Simulation summary

| Compound | Space group | Case | Functional | Remark | Result |
|---|---|---|---|---|---|
| beta-Si₃N₄ | - | germanium substituting for silicon next to hafnium substituting for silicon, net spin 1 μB at charge -1 and 0 μB at charge -2, in a metastable form at charge -2 | HISS | one charge is never the lowest (negative U); this method missed its lab check | transition level above valence band (-1/-2) 5.72 eV; transition level below conduction band (-1/-2) 0.90 eV |
| monoclinic HfO₂ | - | magnesium substituting for hafnium next to a vacancy on the oxygen sublattice, on the O site with 3 Hf neighbours at a mean 2.08 Å, net spin 1 μB at charge -1 and 0 μB at charge -2, in a metastable form at charge -2 | DD-r2SCAN | - | transition level above valence band (-1/-2) 5.62 eV; transition level below conduction band (-1/-2) 0.96 eV |
| 4H-SiC | P6₃mc | scandium substituting for silicon next to a vacancy on the carbon sublattice, in its lowest form at each charge | DD-r2SCAN | the spin is unsure; not checked against measurements | transition level above valence band (0/-1) 2.21 eV; pressure coefficient of the transition level's height above the valence band (0/-1) 0 meV/GPa; pressure coefficient of the transition level's depth below the conduction band (0/-1) 3 meV/GPa |
| Hf1 O4 Zr1 | P1̄ | iron substituting for hafnium, an ordered alloy | HSE06 | less sure for a partly filled d or f shell; the host's gap may be too narrow; this method missed its lab check | transition level above valence band (+2/-1) 0.84 eV; transition level below conduction band (+2/-1) 4.61 eV; transition level above valence band (-1/-2) 3.44 eV; transition level below conduction band (-1/-2) 2.01 eV |